Calculated properties

Formula	Space group	Case	Theory	Remark	Result
uncovered (0001) face of ruthenium	-	surface Ru atom (bonded to 9 Ru, and to C of the adsorbate; 0.1 Å above the adsorbate-free surface's top heavy atom; one of 2 alike) beside intact adsorbed W(CO)6, adsorbed at an areal density of 0.99/nm²	r²SCAN ΔSCF on r²SCAN+rVV10 geometries	its lab check passed, but had no case like this; at best metastable, as a reacted form is lower	core-level Ru 3d5/2 binding energy (from the Fermi level, calibrated to one measured line) 279.68 eV; core-level Ru 3d5/2 binding-energy shift (relative to the substrate's own line) -0.31 eV; initial-state part of the Ru 3d5/2 shift (relative to the substrate's own line) -0.31 eV; final-state (screening) part of the Ru 3d5/2 shift (relative to the substrate's own line) 0.00 eV
displacement of 2 H2O from [Pd(H2O)4]²⁺(aq) by C2H8N2(aq) to form [Pd(C2H8N2)(H2O)2]²⁺(aq)	-	ligand, in any protonation state: ethylenediamine	PBE0-D3(BJ)/SMD//B3LYP-D4 with 12 explicit outer waters	the same calculation in ωB97M-V/SMD missed its lab check; the method's mean absolute error on like measurements is 2.2 log units; a structure keeps a stray imaginary mode	log10 of the binding constant at 25 °C 25.4
amorphous In-Ga-Zn oxide (In:Ga:Zn = 1:2:1)	-	O atom (bonded to 3 Ga; 3.82 Å from the defect) at interstitial H (charge -1; as a hydroxyl; nearest metals Ga at 2.4 Å, Zn at 2.5 Å, Zn at 2.5 Å, In at 2.6 Å and Ga at 2.8 Å)	r²SCAN	such values missed their lab check; a learned potential made the glass; metals trap two of the electrons, and in HSE06 such forms are almost never as stable as charge +1	quadrupole coupling C_Q of ¹⁷O 5.21 MHz; field-gradient asymmetry η 0.34
bare TiN(100)	-	reaction BuCN → C5H8N* + H* (by C-H scission, with the H going to the surface's N; BuCN = pentanenitrile), 1.16 nm² cell	optB88-vdW//r²SCAN+rVV10	r2SCAN+rVV10 missed its lab check on barriers	activation barrier (from the adsorbed state) 1.26 eV; transition-state energy (relative to the separated reactants) 0.21 eV
underdense amorphous InGaZnO4 of density 5.24 g/cm³	-	O atom (bonded to 1 In and 2 Ga; 2.90 Å from the defect) at interstitial H (charge +1; as a hydroxyl; nearest metals Ga at 2.4 Å, Ga at 2.5 Å, Ga at 2.5 Å, Ga at 2.6 Å and Zn at 2.8 Å)	r²SCAN	such values missed their lab check; a learned potential made the glass	quadrupole coupling C_Q of ¹⁷O 4.83 MHz; field-gradient asymmetry η 0.51
O-Hf2 dangling bond near the amorphous-HfO2/monolayer-WS2 heterointerface	-	1.2 Å into the amorphous HfO2 from interface 1, Fermi level at the VBM of monolayer WS2, against H2 molecules	HISS	one site in one model; not checked against measurements	formation energy from the H-passivated site (charge 0) 2.85 eV; formation energy from the H-passivated site (charge -1) 3.00 eV
a single Au adatom on bare α-quartz SiO2(0001), closed by siloxane bridges	-	-	transition-state theory on rev-vdW-DF2	the same calculation in r2SCAN+rVV10 missed its lab check on barriers; the prefactor is assumed, and may be tenfold off; only a scale, as the barrier is under 3 kT	rate per path of hopping in the easiest direction (25 °C) 2e+12 s⁻¹; rate per path of hopping in the easiest direction (100 °C) 3.2e+12 s⁻¹; rate per path of hopping in the easiest direction (250 °C) 5.7e+12 s⁻¹; rate per path of hopping in the easiest direction (400 °C) 8.5e+12 s⁻¹
Si(100)-(2×1) with two H atoms per dimer, one at each end	-	F atom (bonded to Si of the surface; one of 3 alike) of reacted ClF3 (split into Cl (on Si) and 3 × F (on Si)), adsorbed at an areal density of 0.85/nm²	HSE06 ΔSCF on r²SCAN+rVV10 geometries	not checked against measurements; other products may be lower	core-level F 1s binding-energy shift (relative to F bonded to Cl in gaseous ClF3, the mean over its unlike such atoms) -2.52 eV
the reaction W(N(CH3)2)2* + H* → W(N(CH3)2)* + HN(CH3)2* on W(110)	-	-	rev-vdW-DF2	this method missed its lab check; no saddle was found on the path	energy of the proposed path's top above the separately adsorbed reactants 2.10 eV
pristine Ru(0001) compared to a-HfO2 with a surface OH density of 6.7 per nm²	-	initial uptake of tetrakis(dimethylamido)hafnium after the inhibitor thiophene (100 Pa; a full layer wherever it stays), p_precursor = 10 Pa	transition-state theory on optB88-vdW//r²SCAN+rVV10 (no better than guessing on published processes)	r2SCAN+rVV10 missed its lab check on sticking probabilities; first steps on ideal surfaces, not a film's selectivity; one patch of a glass that a learned potential made; this approach missed its lab check on selectivity; uptake on Ru(0001) is rough	log10 of the uptake rate on Ru(0001) over that on HfO2 (150 °C) -3.2; log10 of the uptake rate on Ru(0001) over that on HfO2 (250 °C) -4.7; log10 of the uptake rate on Ru(0001) over that on HfO2 (350 °C) -5.6
gas-phase reaction SiMe3(NHiPr) → SiMe3 + NHiPr	-	-	a collision-limit estimate on ωB97M(2)//PBE0-D3(BJ)	not checked against measurements	log10 of an upper bound on the high-pressure rate constant in s⁻¹ (200 °C) -28.4; log10 of an upper bound on the high-pressure rate constant in s⁻¹ (300 °C) -20.0; log10 of an upper bound on the high-pressure rate constant in s⁻¹ (400 °C) -14.1
gas-phase dissociative electron attachment e⁻ + RuCp → Ru + Cp⁻	-	-	PBE0-D3(BJ)//ωB97X-D3(BJ)	not checked against measurements; an atom's spin-orbit lowering may be too small	thermochemical threshold energy at 0 K 1.35 eV
RuAl	No. 221	step edge parallel to [1-10] between (110) terraces, unreconstructed single-layer step, vicinal (4 4 -1) surface, terrace width 11.9 Å, second most stable edge termination in PBEsol at mid-range chemical potentials, lowest-coordinated atom Ru (CN 7), deficit of 0.5 Al atoms per period relative to bulk and terraces	r²SCAN+rVV10 on rescaled PBEsol geometries	this method missed its lab check; run without spin, though a magnetic state lies lower	step formation energy per period (chemical potentials midway between the pure elements' limits) 1659 meV; step formation energy per length (chemical potentials midway between the pure elements' limits) 393.7 meV/Å; step formation energy per period (Ru-rich, at pure Ru's chemical potential) 1309 meV; step formation energy per period (Al-rich, at pure Al's chemical potential) 2010 meV
Cl substituting for one Rh atom 4.5 Å beneath the stepped Rh(211) surface	-	-	rev-vdW-DF2	this method missed its lab check on pure metals	substitution energy (Cl taken from gaseous HCl minus ½ H2, Rh returned to solid Rh) 3.44 eV
an O vacancy near the interface of SiO2 on Si0.5Ge0.5(001) strained to Si	-	0.7 Å into the amorphous SiO2 from interface 2, at a site bonded to 2 Si	TASK	one site in one model; one charge is only metastable; includes a wider rearrangement of the stack; the carrier is trapped on other atoms nearby; not converged with the cell's size; the same calculation in HSE06 missed its lab check	transition level above valence band of Si0.5Ge0.5 (0/-2) 1.65 eV; transition level above valence band of Si0.5Ge0.5 (-1/-2) 0.89 eV
amorphous mixed oxide of indium, gallium and zinc in the atomic proportions 10:1:1	-	O atom (neighbours Zn at 1.94 Å (which has 4 O), In at 2.15 Å (4 O), In at 2.21 Å (5 O), In at 2.30 Å (5 O); 2.46 Å from the defect) at an O vacancy holding two H (charge 0; as two H on metals; the missing O was bonded to 3 In; nearest metals In at 1.7 Å, In at 2.3 Å, In at 2.3 Å, In at 3.1 Å and In at 3.6 Å)	HSE06 on r²SCAN geometries	such values missed their lab check; a learned potential made the glass	quadrupole coupling C_Q of ¹⁷O 2.11 MHz; field-gradient asymmetry η 0.73
bare Mo(110)	-	H2 adsorbed on a full inhibitor layer of (dimethylamino)trimethylsilane (bound by SiMe3(NMe2) → SiC5H14N* + ½ H2; 2.0 per nm²), 1.54 nm² cell	r²SCAN+rVV10	-	shortest distance from the molecule's H to the surface's Mo 1.89 Å; elongation of the molecule's most stretched H-H bond on adsorption 18 %; net Bader charge of the adsorbed molecule -0.22 e
amorphous mixed oxide of indium, gallium and zinc in the atomic proportions 3:1:2	-	Zn atom (bonded to 4 O; 3.66 Å from the defect) at an O vacancy (charge 0; the missing O was bonded to 3 In and 1 Zn; nearest metals Zn at 1.6 Å, In at 1.9 Å, In at 2.5 Å, In at 2.9 Å and In at 3.1 Å)	HSE06 on r²SCAN geometries	such values missed their lab check; a learned potential made the glass; it may ionize in a larger cell	quadrupole coupling C_Q of ⁶⁷Zn 31.6 MHz
amorphous Al2O3 with 7.2 OH/nm²	-	reaction O-H* + MoCp2H2 → O-MoH2(C5H5)* + CpH (MoCp2H2 = bis(cyclopentadienyl)dihydridomolybdenum) at a full inhibitor layer of (dimethylamino)trimethylsilane (bound by SiMe3(NMe2) + H* → SiC3H9* + C2H7N; 2.7 per nm²), surface cell area 1.11 nm², p = 10 Pa	transition-state theory on HSE06-D3(BJ)//r²SCAN+rVV10	not checked against measurements; from a constrained structure, not a true saddle; one patch of a glass that a learned potential made; the final products' energy is unknown; the slab has a lower form; with estimated vibrations	log10 of the net rate per site in s⁻¹, ignoring competing reactions (150 °C) -48.9; log10 of the net rate per site in s⁻¹, ignoring competing reactions (250 °C) -39.7; log10 of the net rate per site in s⁻¹, ignoring competing reactions (350 °C) -33.5
amorphous form of Ga2O3	-	Ga atom (bonded to 4 O; 3.93 Å from the defect) at an O vacancy (charge 0; the missing O was bonded to 2 Ga; nearest metals Ga at 1.3 Å, Ga at 1.6 Å, Ga at 3.0 Å, Ga at 3.5 Å and Ga at 3.7 Å)	r²SCAN	not checked against measurements; a learned potential made the glass; includes a lasting rearrangement of the glass; with the core hole its sign may differ	initial-state Ga 1s binding-energy shift (relative to its element's mean in the defect-free film) -0.09 eV; initial-state Ga 1s binding-energy shift (relative to the same atom without the defect) -0.14 eV
Si dangling bond bonded to two Si atoms and one O atom near the SiO2/strained Si0.75Ge0.25(001) interface, Si0.75Ge0.25 at the in-plane lattice constant of Si	-	0.7 Å into the Si0.75Ge0.25 from interface 2, total charge -1, reaction: Si-H → H in one of that atom's back bonds	r²SCAN + transition-state theory with a kT/h prefactor	one path at one site in one model; a carrier stays in the bands, so the reacting atoms have another charge; the same calculation in HSE06 missed its lab check	log10 of the zero-point-corrected forward rate per second (at 125 °C) -9.9; log10 of the zero-point-corrected forward rate per second (at 400 °C) -0.4
clean (111) facet of Cu	-	tetrakis(dimethylamido)hafnium adsorbed on a full inhibitor layer of pivalic acid (bound by tBuCOOH → C5H9O2* + ½ H2; 3.4 per nm²), in-plane cell area 1.48 nm²	rev-vdW-DF2//r²SCAN+rVV10	not checked against measurements	molecular adsorption energy (negative if bound) -0.52 eV
W-substituted SnO2 (P42/mnm, Sn-site dopant fraction x = 6.25%, N_W = 1.7×10²¹ cm⁻³)	-	neutral dopants arranged periodically, fixed undoped r2SCAN cell, without spin-orbit interaction	TASK on r²SCAN geometries	not checked against measurements; dopant states pin the Fermi level, so the carrier count is an estimate	band velocity relative to the undoped band's (corrected for the array's band folding, conduction band, at the level that 0.5 electrons per dopant would reach) 0.97; spectral weight kept by the unfolded band (conduction band, at the level that 0.5 electrons per dopant would reach) 94 %; share of the band on W (conduction band, at the level that 0.5 electrons per dopant would reach) 1.3 %; share of the band on the replaced atom before doping (conduction band, at the level that 0.5 electrons per dopant would reach) 3.5 %
aqueous oxidation of the Ge-Ge bond of GeH(SiH3)2-GeH3 (a cluster model of SiGe) by HO2⁻	-	1 M etchant, +3 explicit H2O, multi-step oxidation	ωB97M-V/C-PCM//B3LYP-D4	this method missed its lab check	Gibbs energy of the reactant complex relative to the separated reactants (25 °C) 33.1 kJ/mol; Gibbs energy of the first transition state relative to the separated reactants (Ge-O forms and Ge-Ge breaks, 25 °C) 80.2 kJ/mol; Gibbs energy of the intermediate relative to the separated reactants (with the bond broken and nothing in its place, 25 °C) 62.3 kJ/mol; Gibbs energy of the second transition state relative to the separated reactants (Ge-O forms and O-O breaks, 25 °C) 115.7 kJ/mol; Gibbs energy of the product complex relative to the separated reactants (25 °C) -306.6 kJ/mol
TiSi2	No. 70	Au substitutional on Ti	PBEsol on r²SCAN geometries	not checked against measurements	solution energy (against bulk Au and bulk Ti) 2.94 eV
dissociation of adsorbed SiClF into SiF* and Cl* on Si-terminated Mo5Si3(110)	-	-	optB88-vdW//rev-vdW-DF2	the same calculation in rev-vdW-DF2 missed its lab check	activation barrier from the adsorbed reactant 0.86 eV
NiAl	No. 221	tensile axis ∥ [100], all other σ_ij = 0	r²SCAN	-	transverse strain (along [010], at 1% tensile strain) -0.4 %; transverse strain (along [010], at 2.5% tensile strain) -1.0 %; transverse strain (along [010], at 5% tensile strain) -1.9 %; transverse strain (along [010], at 7.5% tensile strain) -2.8 %; transverse strain (along [010], at 10% tensile strain) -3.8 %; transverse strain (along [010], at 12.5% tensile strain) -4.7 %
aqueous conversion of [NiCl4(H2O)2]²⁻ (octahedral, triplet) to [NiCl4(H2O)]²⁻ (square pyramidal, triplet)	-	reaction balanced with liquid water	LC-ωPBE-D3(BJ)/SMD//B3LYP-D4 with no outer waters	not checked against measurements; a species may have a lower form	standard Gibbs energy change at 25 °C -10.9 kJ/mol
Li/Zr co-doped rocksalt GaN with 2.08% Li and 4.17% Zr on the cation sites	-	0 GPa, Ga45Zr2LiN48 quasirandom supercell, single configuration	r²SCAN	not checked against measurements	lattice constant a 4.243 Å
rock-salt MgO	-	P substitutional on O, charge 0, spin 1/2, about D3d symmetry, nucleus: P with 6 Mg at 2.31 Å, part of the defect and with the most spin	PBEsol on HSE06 geometries	the isotropic part lacks core polarization; in a test radical the isotropic part was over 25% off the all-electron value	isotropic ³¹P hyperfine coupling a 52.3 MHz; axial ³¹P hyperfine coupling b (A∥ = a + 2b) 232 MHz
amorphous In-Ga-Zn oxide (In:Ga:Zn = 5:1:3)	-	In atom (bonded to 5 O and 1 H; to 5 O without the defect; 2.31 Å from the defect) at an O vacancy holding one H (charge +1; as H on metal; the missing O was bonded to 3 In and 1 Zn; nearest metals Zn at 1.6 Å, In at 2.1 Å, In at 2.6 Å, Zn at 3.0 Å and In at 3.0 Å)	LAK on r²SCAN geometries	such values missed their lab check, which had only other elements; a learned potential made the glass	quadrupole coupling C_Q of ¹¹⁵In 307 MHz
baddeleyite-type HfO2	-	Mo substitutional on Hf, lowest-energy configuration for each charge state	r²SCAN	not checked against measurements	relaxation volume (charge +1, Fermi level at the valence band top) -4.6 Å³; relaxation volume (charge +1, Fermi level at the conduction band bottom) -3.7 Å³